According to rev-vdW-DF2, solid Ga(BH4)(Me)2 (molecular crystal, space group P212121, 4 formula units per primitive cell) has an average Ga–C bond length of 1.952 Å, an average Ga–B bond length of 2.295 Å, a smallest intermolecular C–B separation of 3.44 Å, a smallest intermolecular C–H separation of 2.94 Å, an intermolecular d_min(H···H) of 2.38 Å and a smallest intermolecular Ga–B separation of 3.34 Å. At the rev-vdW-DF2 level, solid Ga2(C4H11N2)2(Me)4 (C4H11N2 has SMILES CC(C)(C)N[NH-]) (molecular crystal, space group Pca21, 4 formula units per primitive cell, an ordered model of a disordered crystal) shows an average Ga–C bond length of 1.979 Å, an average Ga–N bond length of 2.046 Å, an intermolecular d_min(H···H) of 2.20 Å, a smallest intermolecular C–H separation of 2.83 Å, an intermolecular d_min(C···C) of 3.81 Å and a smallest intermolecular Ga–C separation of 4.05 Å. According to rev-vdW-DF2, solid Ga(C9H21Sb)(tBu)3 (C9H21Sb has SMILES C[CH](C)[Sb]([CH](C)C)[CH](C)C) (crystalline molecular solid, P21/c symmetry, primitive-cell Z = 4) has an average Ga–C bond length of 2.061 Å, an average Ga–Sb bond length of 2.930 Å, an intermolecular d_min(H···H) of 2.02 Å, a smallest intermolecular C–H separation of 2.71 Å and an intermolecular d_min(C···C) of 3.49 Å.